Simulation summary

r²SCAN predicts that Sr6ZrO8 (Fm-3m, no. 225) (pressure: 8 GPa) has a volume of 16 Å³ per atom.
TM gives MgCu2B2 (I4/mmm) a formation energy of 0.1 eV per atom.
r²SCAN gives TaSnSe2 (P-6m2, no. 187) (under uniaxial strain of -0.75% in the [1-100] direction) a mean transverse strain of 0.160 %.
Stillinger-Weber (force field) gives Cd3ZnSe2Te2 (R3m) a bulk modulus of 49 GPa.